In0.5625Ga0.4375As/In0.4375Al0.5625As0.625P0.375 heterojunction, (001) orientation, at the in-plane lattice constant of InP by HSE06 + SOC -> CBO (In0.4375Al0.5625As0.625P0.375 − In0.5625Ga0.4375As) 0.785 eV, VBO (In0.5625Ga0.4375As − In0.4375Al0.5625As0.625P0.375) 0.380 eV, calculated bandgap of In0.5625Ga0.4375As 0.601 eV, calculated bandgap of In0.4375Al0.5625As0.625P0.375 1.77 eV
cubic Xe(110)/rhombohedral KDyS2(10-14) interface by r2SCAN+rVV10 -> W_sep 0.134 J m-2, shortest nearest-neighbor distance across the interface 3.60 Å, interfacial dipole -0.229 eV
RuO2/ZnS(110) stack by r2SCAN with HSE06 band edges (remark: this method failed a lab check: a barrier's change between two contacts on one III–V crystal; this method failed a lab check: a barrier's change between two nitrides or other such compounds on Si or Ge) -> Schottky barrier to the conduction band 1.97 eV, Schottky barrier to the valence band 1.39 eV
orthorhombic KNbO3(010)/monoclinic BiScO3(010) interface by r2SCAN+rVV10 -> W_sep 1.75 J m-2, shortest nearest-neighbor distance across the interface 2.02 Å
tetragonal TiAl(101)/tetragonal SnO2(101) interface by r2SCAN+rVV10 (remark: this method failed a lab check: work of separation) -> W_sep 4.81 J m-2
Fm-3m SrCl2(111) on P21/c Ba2Bi2O5(10-1) by r2SCAN+rVV10 with HSE06 band edges -> VBO (SrCl2 − Ba2Bi2O5) -2.42 eV, CBO (SrCl2 − Ba2Bi2O5) 1.50 eV
cubic RuAl(110)/hexagonal BeO(11-20) interface by r2SCAN+rVV10 -> shortest nearest-neighbor distance across the interface 2.02 Å, interfacial dipole 0.733 eV
rock-salt KF(100)/cubic SiGe(110), coincidence cell 2 by r2SCAN+rVV10 with HSE06 band edges -> VBO (KF − SiGe) -2.95 eV, CBO (KF − SiGe) 4.44 eV
hexagonal CdS(10-10)/tetragonal MgF2(110) by r2SCAN+rVV10 with HSE06 band edges -> VBO (CdS − MgF2) 4.24 eV, CBO (CdS − MgF2) -3.20 eV
body-centered tetragonal In(101)/perovskite LaRhO3(110) interface by r2SCAN+rVV10 -> shortest nearest-neighbor distance across the interface 2.16 Å, interfacial dipole 0.748 eV
Ti6SnN3 (space group Cmc21) by r²SCAN -> formation energy -1.29 eV atom⁻¹
tetragonal TiAl(101)/orthorhombic BeSiN2(010) interface by r2SCAN+rVV10 -> shortest nearest-neighbor distance across the interface 2.08 Å, interfacial dipole 0.467 eV
Zr2Ta2GaB6 (space group P3m1) by r²SCAN -> density ρ 9.11 g/cc, energy above the convex hull of competing phases 67 meV per atom, atomisation energy per atom 6.95 eV atom⁻¹, DOS at the Fermi level 0.20 per eV per atom
fcc Ag(111)/cubic BeS(100) interface, coincidence cell 2 by r2SCAN+rVV10 (remark: this method failed a lab check: work of separation) -> W_sep 0.890 J m-2
cubic SrF2(110)/monoclinic ScAl3N4(010) [wurtzite (11-20)] by r2SCAN+rVV10 with HSE06 band edges -> VBO (SrF2 − ScAl3N4) -4.01 eV, CBO (SrF2 − ScAl3N4) 0.0191 eV
MnLa3N5 (space group I4/mcm) by r²SCAN -> G 68 GPa, elastic modulus 174 GPa
orthorhombic Ni3B(011)/cubic ZnS(110) interface by r2SCAN+rVV10 -> shortest nearest-neighbor distance across the interface 2.14 Å, interfacial dipole -0.0330 eV
Fm-3m PbF2(111) on Fm-3m Rb2PtCl6(111) by r2SCAN+rVV10 with HSE06 band edges -> VBO (PbF2 − Rb2PtCl6) -0.106 eV, CBO (PbF2 − Rb2PtCl6) 2.31 eV
ZrHf3MgCa3O12 (space group P1) by r²SCAN -> magnetic moment per atom 0.00 Bohr magnetons per atom
WC-type MoP(10-10)/tetragonal SnO2(110) contact, coincidence cell 3 by r2SCAN+rVV10 with HSE06 band edges (remark: this method failed a lab check: a barrier's change between two metals on one substrate) -> Schottky barrier to the conduction band -0.296 eV, Schottky barrier to the valence band 3.15 eV
fcc Au(111)/orthorhombic NiSi(111) interface by r2SCAN+rVV10 -> shortest nearest-neighbor distance across the interface 2.46 Å
orthorhombic CaCl2(010)/2H-AgAlO2(10-10) interface by r2SCAN+rVV10 -> W_sep 0.716 J m-2, shortest nearest-neighbor distance across the interface 2.37 Å, interfacial dipole 1.55 eV
magnesium aluminum oxide spinel (space group Fd-3m) by r²SCAN -> magnetic moment per atom 0.00 Bohr magnetons per atom
fcc Th(111)/hexagonal AlN(0001)A interface by r2SCAN+rVV10 (remark: this method failed a lab check: work of separation) -> W_sep 3.31 J m-2